Calculated properties

Task: estimate the transition-state theory on r²SCAN+rVV10 result for Mo(CO)6 adsorbed on a full inhibitor layer of methanesulfonic acid (bound by MeSO3H → CH3SO3* + ½ H2; 5.6 per nm²), less one molecule per cell, on clean TiN(100) surface (1.78 nm² cell, gas at 10 Pa) (remark: not checked against measurements; with estimated vibrations).
Answer: log10 of the equilibrium site occupancy (fraction of sites) by the intact molecule at 250 °C, neglecting reactions -5.2

Q: What does optB88-vdW//r²SCAN+rVV10 give for the reaction [C4H9S]* + Y(MeCp)3 → MeCp* + [C4H9S]Y(MeCp)2 (Y(MeCp)3 = tris(methylcyclopentadienyl)yttrium) at a full inhibitor layer of butanethiol (bound by BuSH + OH* → C4H9S* + H2O; 3.3 per nm²) on amorphous HfO$_{2}$ film surface with an areal OH density of 6.7/nm² (1.19 nm² cell) (remark: not checked against measurements; one patch of a glass that a learned potential made)?
A: The energy of the separated products relative to the separated reactants is 1.17 eV.

Q: What does r²SCAN+rVV10 give for the reaction [C5H14NSi]* + Hf(NMe2)4 → NMe2* + [C5H14NSi]Hf(NMe2)3* (Hf(NMe2)4 = tetrakis(dimethylamido)hafnium) at a full inhibitor layer of (dimethylamino)trimethylsilane (bound by SiMe3(NMe2) → SiC5H14N* + ½ H2; 2.2 per nm²) on bare ruthenium(10-10) (0.92 nm² cell) (remark: not checked against measurements; a structure isn't fully relaxed; from a constrained structure, not a true saddle; its electronic state is in doubt; r2SCAN+rVV10's magnetism here may be an artefact)?
A: The energy of the transition state with respect to the separated reactants is 2.44 eV.

Task: estimate the transition-state theory on ωB97M-V//r²SCAN+rVV10 result for the reaction O-[C10H23Si]* + HfCp(NMe2)3 → O-Hf(C5H5)(NMe2)2* + [C10H23Si]NMe2 (HfCp(NMe2)3 = (cyclopentadienyl)tris(dimethylamido)hafnium) at a full inhibitor layer of (dimethylamino)dimethyl(octyl)silane (bound by SiMe2(nOct)(NMe2) + H* → SiC10H23* + C2H7N; 2.8 per nm²), less one molecule per cell, on amorphous SiO2 with 4.1 OH per nm² (1.45 nm² cell, gas at 10 Pa) (remark: not checked against measurements; one patch of a glass that a learned potential made; the reference layer relaxed to a lower form; the slab has a lower form; with estimated vibrations).
Answer: log10[k(250 °C)/s⁻¹] for the adsorbed precursor state reacting -15.8

Q: What does r²SCAN+rVV10 give for an inhibitor layer of trimethoxy(propyl)silane (bound by Si(nPr)(OMe)3 + H* → SiC5H13O2* + CH4O) on wz-CoO(0001) with 5.7 bridging OH nm⁻², as a model of the native oxide on cobalt (1.40 nm² cell, 0.7 molecules per nm²)?
A: The mean Si-O bond length to the surface is 1.58 Å, the mean O-Co bond length to the surface is 2.04 Å, the average Bader partial charge of the largest surface-bound fragment of a molecule is 0.81 e and the change in the surface-normal dipole moment per cell compared with the uninhibited surface, positive if its positive end is on the vacuum side is -0.04 e Å.

Task: estimate the transition-state theory on rev-vdW-DF2//r²SCAN+rVV10 result for the reaction O-H* + Si3H8 → O-SiH(SiH3)2* + H2 on amorphous Al$_{2}$O$_{3}$ film surface with an areal OH density of 7.2/nm² (1.11 nm² cell, gas at 10 Pa) (remark: this method missed its lab check on sticking probabilities; a higher saddle may lie on the way; an unconfirmed saddle; an upper limit; from a constrained structure, not a true saddle; includes a surface proton's move; one patch of a glass that a learned potential made; other bonds change too; the slab has a lower form).
Answer: base-10 logarithm of the per-site net rate in s⁻¹ at 150 °C, assuming no competing reactions -6.2, base-10 logarithm of the per-site net rate in s⁻¹ at 250 °C, assuming no competing reactions -5.4, base-10 logarithm of the per-site net rate in s⁻¹ at 350 °C, assuming no competing reactions -4.8 and base-10 logarithm of the per-site net rate in s⁻¹ at 450 °C, assuming no competing reactions -4.3

Q: What does transition-state theory on rev-vdW-DF2//r²SCAN+rVV10 give for the reaction [C5H7O2]* + Ru(PhEt)(Et-chd) → [C5H7O2]Ru(PhEt)* + Et-chd (Ru(PhEt)(Et-chd) = (1-ethyl-1,4-cyclohexadiene)(ethylbenzene)ruthenium) at a full inhibitor layer of acetylacetone (enol) (bound by Hacac → C5H7O2* + ½ H2; 2.7 per nm²) on bare copper(111) (1.48 nm² cell, gas at 10 Pa) (remark: not checked against measurements; from a constrained structure, not a true saddle; the true top may be higher; with estimated vibrations)?
A: The Arrhenius activation energy of the surface reaction starting from the adsorbed state at 250 °C is 1.79 eV, the log10[k(250 °C)/s⁻¹] for the adsorbed precursor state reacting is -1.3 and the log10 of the reaction probability at 250 °C is -15.2.

Task: estimate the transition-state theory on HSE06-D3(BJ)//r²SCAN+rVV10 result for the reaction Si-H* + HfCp(NMe2)3 → Si-NMe2* + HfH(C5H5)(NMe2)2 (HfCp(NMe2)3 = (cyclopentadienyl)tris(dimethylamido)hafnium) on β-Si3N4(0001) with 6.0 Si-H and 6.0 NH per nm² (1.50 nm² cell, gas at 10 Pa) (remark: r2SCAN+rVV10 missed its lab check on sticking probabilities; with estimated vibrations).
Answer: log10[k(250 °C)/s⁻¹] for the adsorbed precursor state reacting -6.7

Task: estimate the ωB97M-V//r²SCAN+rVV10 result for H2 adsorbed on a full inhibitor layer of acetic acid (bound by AcOH + OH* → C2H3O2* + H2O; 3.4 per nm²) on amorphous WO$_{3}$ with an OH density of 4.1 nm⁻², as a model of native W oxide (1.46 nm² cell) (remark: r2SCAN+rVV10 missed its lab check on layers' densities and losses; one patch of a glass that a learned potential made; the reference surface relaxed to a lower form).
Answer: E$_{ads}$ of the molecule (negative = bound) -0.13 eV

Task: estimate the optB88-vdW//r²SCAN+rVV10 result for tetraisopropoxohafnium adsorbed on bare Pt(111) (1.67 nm² cell) (remark: not checked against measurements; its electronic state is in doubt).
Answer: E$_{ads}$ of the molecule (negative = bound) -2.58 eV

Task: estimate the transition-state theory on r²SCAN+rVV10 result for the reaction [C6H5N]H* + Ru(EtCp)2 → [C6H5N]Ru(EtCp)* + EtCpH (Ru(EtCp)2 = bis(ethylcyclopentadienyl)ruthenium) at a full inhibitor layer of aniline (bound by aniline → C6H6N* + ½ H2; 3.9 per nm²) on Mo(110) with a (2×1) array of threefold-coordinated O adatoms at a coverage of 0.5 ML (1.82 nm² cell, gas at 10 Pa) (remark: not checked against measurements; from a constrained structure, not a true saddle; with estimated vibrations).
Answer: log₁₀ of the Arrhenius prefactor for the surface reaction starting from the adsorbed state, in s⁻¹, at 250 °C 13.5 and log10[k(250 °C)/s⁻¹] for the adsorbed precursor state reacting -42.8

Task: estimate the optB88-vdW//r²SCAN+rVV10 result for the reaction N-H* + RuO4 → N-RuO3(OH)* on Si(100)-2×1 fully covered by H–Si–Si–NH$_{2}$ dimers with the same orientation along the row (1.18 nm² cell) (remark: not checked against measurements).
Answer: reaction energy from the separated reactants to the adsorbed products 0.07 eV

Q: What does optB88-vdW//r²SCAN+rVV10 give for MoO2Br2 adsorbed on bare tungsten(110) (1.13 nm² cell) (remark: not checked against measurements; a lower, reacted state exists)?
A: The E$_{ads}$ of the molecule (negative = bound) is -4.94 eV.

Q: What does ωB97M-V//r²SCAN+rVV10 give for the reaction O-H* + Ru(tmm)(CO)3 → O-Ru(CO)3(tmm·H)* (Ru(tmm)(CO)3 = tricarbonyl(trimethylenemethane)ruthenium) on Si$_{0.5}$Ge$_{0.5}$(100) whose mixed Si-Ge dimers bear OH on Si and H on Ge, on alternating sides of the row (1.22 nm² cell) (remark: not checked against measurements; one random arrangement of the alloy)?
A: The reaction energy from the separated reactants to the adsorbed products is -0.77 eV.

Task: estimate the optB88-vdW//r²SCAN+rVV10 result for the reaction Hf(NEtMe)4 → C12H31HfN4* + H* (by C-H scission, on the surface's metal atoms; Hf(NEtMe)4 = tetrakis(ethylmethylamido)hafnium) on bare c-TaN(100) (distorted) (1.54 nm² cell) (remark: not checked against measurements; a structure isn't fully relaxed; its electronic state is in doubt; the ideal slab's distortion is peculiar to this cell).
Answer: energy of the adsorbed products relative to the separated reactants, with surface annealing -4.12 eV

Q: What does transition-state theory on HSE06-D3(BJ)//r²SCAN+rVV10 give for the reaction MoCl5 → MoCl4* + Cl* at a full inhibitor layer of trimethoxy(propyl)silane (bound by Si(nPr)(OMe)3 + H* → SiC5H13O2* + CH4O; 2.3 per nm²), less one molecule per cell, on hydroxylated monoclinic ZrO2(-111), with 4.5 bridging OH per nm² (1.33 nm² cell, gas at 10 Pa) (remark: not checked against measurements; from a constrained structure, not a true saddle; in the adsorbed product the ligand only bridges to the surface; no saddle was found; other bonds change too; with estimated vibrations)?
A: The base-10 logarithm of the per-site net rate in s⁻¹ at 250 °C, assuming no competing reactions is 4.1, the base-10 logarithm of the per-site net rate in s⁻¹ at 400 °C, assuming no competing reactions is 4.1 and the base-10 logarithm of the per-site net rate in s⁻¹ at 550 °C, assuming no competing reactions is 4.0.

Q: What does transition-state theory on r²SCAN+rVV10 give for the reaction O-H* + Hf(NMe2)4 → O-Hf(NMe2)3* + HNMe2 (Hf(NMe2)4 = tetrakis(dimethylamido)hafnium) at a full inhibitor layer of aniline (bound by aniline + OH* → C6H6N* + H2O; 3.3 per nm²) on hydroxylated hexagonal La$_{2}$O$_{3}$(0001) (10.0 OH/nm²) (1.20 nm² cell, gas at 10 Pa) (remark: not checked against measurements; a higher saddle may lie on the way; a product has no bond to the surface, and might desorb; a surface atom is drawn up, over an unknown barrier; an unconfirmed saddle; the separated products may be too high; the slab has a lower form; the surface has many forms, and lower ones may exist; with estimated vibrations)?
A: The base-10 logarithm of the per-site net rate in s⁻¹ at 150 °C, assuming no competing reactions is -24.7, the base-10 logarithm of the per-site net rate in s⁻¹ at 250 °C, assuming no competing reactions is -21.0 and the base-10 logarithm of the per-site net rate in s⁻¹ at 350 °C, assuming no competing reactions is -18.8.

Task: estimate the transition-state theory on rev-vdW-DF2//r²SCAN+rVV10 (no better than guessing on published processes) result for the initial uptake of tricarbonyl(trimethylenemethane)ruthenium with no inhibitor on W(110), with half a layer of O in threefold hollows (2×1) versus amorphous SiO2 with 4.1 OH per nm² (precursor at 10 Pa) (remark: this method missed its lab check on sticking probabilities; first steps on ideal surfaces, not a film's selectivity; one patch of a glass that a learned potential made; the limits are for a further step that takes 1 s or no time; the reference surface relaxed to a lower form; the slab has a lower form; this approach missed its lab check on selectivity; uptake on O-covered W is rough).
Answer: lower-bound estimate of lg[R(O-covered W)/R(SiO$_{2}$)], T = 150 °C 0.8, lower-bound estimate of lg[R(O-covered W)/R(SiO$_{2}$)], T = 250 °C 0.5, lower-bound estimate of lg[R(O-covered W)/R(SiO$_{2}$)], T = 350 °C 0.5, upper-bound estimate of lg[R(O-covered W)/R(SiO$_{2}$)], T = 150 °C 8.0, upper-bound estimate of lg[R(O-covered W)/R(SiO$_{2}$)], T = 250 °C 8.5 and upper-bound estimate of lg[R(O-covered W)/R(SiO$_{2}$)], T = 350 °C 9.0

Q: What does transition-state theory on optB88-vdW//r²SCAN+rVV10 give for H2O adsorbed on a full inhibitor layer of 3-hexyne (bound by hexyne → C6H9* + H*; 2.6 per nm²) on clean C54-TiSi$_{2}$(001) surface (1.57 nm² cell, gas at 10 Pa) (remark: r2SCAN+rVV10 missed its lab check on layers' densities and losses; the slab has a lower form)?
A: The log10 of the equilibrium site occupancy (fraction of sites) by the intact molecule at 250 °C, neglecting reactions is -9.6.